Simulation summary

Task: estimate the r²SCAN+rVV10 result for HoHg (100) on TiC (100), fit 2.
Answer: work of separation (WoS) 2.56 J/m^2, minimum interfacial distance 2.37 angstrom and ΔΦ (film relative to the substrate) -1.30 eV

Task: estimate the r²SCAN+rVV10 result for the Nb2SiTe4 homobilayer.
Answer: out-of-plane interlayer stiffness 50.1 GPa/nm, shear-mode force constant per unit area 15.4 GPa/nm and interlayer distance between facing atomic planes 3.43 angstrom

Task: estimate the DFT (r2SCAN) result for the (101) surface of TiMo7 [P4/mmm].
Answer: E_surf 3.21 J/m^2

Task: estimate the r²SCAN+rVV10 with HSE06 band edges result for F-43m GaP(110) on F-43m GaAs(110).
Answer: VBO (film relative to the substrate) -0.592 eV and CBO (film relative to the substrate) 0.315 eV

Q: What does HSE06 with spin–orbit coupling give for Al0.9375In0.0625N/Ga0.9375Al0.0625N grown on Ga0.9375Al0.0625N(0001)?
A: The CBO (second layer relative to the first layer) is -0.896 eV, the calculated Eg(first layer) is 4.75 eV and the calculated Eg(second layer) is 3.36 eV.

Q: What does r²SCAN+rVV10 with HSE06 band edges give for a SnO2 (101)/CaMg2As2 (0001) stack?
A: The VBO (film relative to the substrate) is -2.85 eV and the CBO (film relative to the substrate) is -1.84 eV.

Q: What does DFT (r2SCAN) give for the (113) surface plane of CuGe2Hf [P4/nmm, No. 129]?
A: The workfunction is 4.21 eV.

Task: estimate the r²SCAN+rVV10 result for AlSb (110) on MgCl2 (0001).
Answer: work of separation (WoS) 0.134 J/m^2, minimum interfacial distance 3.72 angstrom and dipole-induced potential shift at the interface 0.0652 eV

Task: estimate the r²SCAN+rVV10 result for LiTl (111) on Bi2Te2S (0001), fit 2.
Answer: minimum interfacial distance 2.62 angstrom and dipole-induced potential shift at the interface -0.813 eV

Task: estimate the r²SCAN+rVV10 result for Ag (111) on MgMoN2 (0001).
Answer: minimum interfacial distance 2.80 angstrom and dipole-induced potential shift at the interface 1.01 eV

Task: estimate the r²SCAN+rVV10 result for Co2MnSn (100) on GdSb (100).
Answer: work of separation (WoS) 3.42 J/m^2, minimum interfacial distance 2.63 angstrom and ΔΦ (film relative to the substrate) 0.218 eV

Q: What does r²SCAN+rVV10 give for Ti2AlN (0001) on Bi2O2Se (103) (remark: this method failed a lab check: work of separation)?
A: The work of separation (WoS) is 3.89 J/m^2.

Q: What does r²SCAN+rVV10 give for Pd5B2 (100) on SnNb2O6 (100)?
A: The minimum interfacial distance is 2.29 angstrom and the dipole-induced potential shift at the interface is 0.597 eV.

Task: estimate the r²SCAN+rVV10 with HSE06 band edges result for P63/mmc MoTe2(0001) on Fdd2 Ag2O3(010).
Answer: VBO (film relative to the substrate) 0.853 eV and CBO (film relative to the substrate) 0.361 eV

Q: What does r²SCAN with HSE06 band edges give for a Ni2Si contact on AlGaAs2 (110) (remark: this method failed a lab check: a barrier's change between two contacts on one III–V crystal; this method failed a lab check: a barrier's change between two nitrides or other such compounds on Si or Ge)?
A: The Ec − EF at the interface is 0.831 eV and the EF − Ev at the interface is 0.908 eV.

Q: What does HSE06 with spin–orbit coupling give for Hg0.5Zn0.0625Cd0.4375Se0.4375Te0.5625/Cd0.1875Zn0.8125Te grown on MgS0.0625Te0.9375(001)?
A: The CBO (second layer relative to the first layer) is 1.23 eV, the VBO (first layer relative to the second layer) is -0.0437 eV, the calculated Eg(first layer) is 0.334 eV and the calculated Eg(second layer) is 1.52 eV.